At the TPSS level, a 2D sheet of BiSbS₃ shows an electron affinity of 5.03 eV.
At the revPBE level, a 2D sheet of ordered SnSe₀.₅S₁.₅ (+3% biaxial strain in its plane) shows an electron affinity of 5.28 eV.
At the PBE level, a 2D sheet of Cd₂ZnCl₆ shows an electron affinity of 3.95 eV.
According to PBEsol, a 2D sheet of gallium telluride has an electron affinity of 3.62 eV.
At the PBE level, a 2D sheet of boron phosphide shows an electron affinity of 4.31 eV.
At the LDA level, a 2D sheet of ZnBi₂Te₄ shows an electron affinity of 4.63 eV.
At the HSE03 level, a 2D sheet of ZrSnS₂Se₂ (-2% uniaxial strain along a shortest lattice vector) (remark: doubtful) shows an electron affinity of 6.15 eV.
According to PBE, a sheet of Na2H6SnO6 has an electron affinity of 1.71 eV.
According to PBE, a 2D sheet of ordered W₀.₅Mo₀.₅S₂ (+0.75% biaxial strain in its plane) has an electron affinity of 4.21 eV.
According to PBE, a 2D sheet of tungsten disulfide (+0.5% biaxial strain in its plane) has an electron affinity of 4.00 eV.
At the PBE+U level, a 2D sheet of WCrO₆ (on the lattice of WMoO6) (remark: doubtful) shows an electron affinity of 8.09 eV.
At the PBE level, a sheet of SnGeS2 (-0.75% uniaxial strain in its plane, at right angles to a shortest lattice vector) shows an electron affinity of 3.80 eV.
At the PBEsol level, a sheet of Cr4S3OBr4 (+2% biaxial strain in its plane) (remark: doubtful) shows an electron affinity of 5.43 eV.
At the BLYP level, a 2D sheet of SnGaSbTe₄ (remark: doubtful) shows an electron affinity of 4.60 eV.
At the PBEsol level, a 2D sheet of ordered In₀.₅Ga₀.₅S (on the lattice of InGaSe2) (remark: doubtful) shows an electron affinity of 4.85 eV.
According to HSE06, a 2D sheet of copper(I) bromide has an electron affinity of 3.12 eV.
According to PBE, a 2D sheet of ordered MoS₁.₅Se₀.₅ (+1.5% uniaxial strain along a shortest lattice vector) (remark: doubtful) has an electron affinity of 4.03 eV.
At the r²SCAN level, a 2D sheet of GeBi₂Te₄ shows an electron affinity of 4.13 eV.
At the PBEsol level, a 2D sheet of Bi₂Sb₄Se₃Te₆ (+1% biaxial strain in its plane) shows an electron affinity of 4.71 eV.
According to PBE+D3(BJ), a 2D sheet of ordered AlSe₀.₅S₀.₅ has an electron affinity of 3.88 eV.
According to PBEsol, a 2D sheet of zirconium dibromide (on the lattice of ZrI2) has an electron affinity of 3.87 eV.
According to HSE06, a sheet of Hf2TiS6 (+1.5% biaxial strain in its plane) has an electron affinity of 5.25 eV.
At the PBE level, a 2D sheet of Pt₃TeSSe₄ (+1.6% uniaxial strain along a shortest lattice vector) (remark: doubtful) shows an electron affinity of 4.62 eV.
At the revPBE level, a 2D sheet of MoSSe (+4.8% biaxial strain in its plane) shows an electron affinity of 4.67 eV.
According to PBE, a sheet of AgBiCl4 has an electron affinity of 4.45 eV.
At the MS2 level, a sheet of PtSSe (-2% biaxial strain in its plane) (remark: doubtful) shows an electron affinity of 4.71 eV.
At the MS2 level, a 2D sheet of lead(II) oxide shows an electron affinity of 2.01 eV.
According to PBEsol, a 2D sheet of ordered Sn₀.₅Ge₀.₅HfO₃ (remark: doubtful) has an electron affinity of 2.79 eV.
According to HSE06@PBE, a 2D sheet of SnSSe has an electron affinity of 5.13 eV.
At the LDA level, a 2D sheet of ordered GeTe₀.₅Se₀.₅ (-1% uniaxial strain along a shortest lattice vector) shows an electron affinity of 3.79 eV.
According to HSE06@PBE, a 2D sheet of Bi₂SeTe₂ (+2% uniaxial strain in its plane, at right angles to a shortest lattice vector, other dimensions held) (remark: doubtful) has an electron affinity of 4.86 eV.
At the HSE06 level, a sheet of BiInSe2Te shows an electron affinity of 5.92 eV.